B2 cesium auride was studied in DFT (r2SCAN), where its centroid of the occupied gold d states equals -2.25 eV.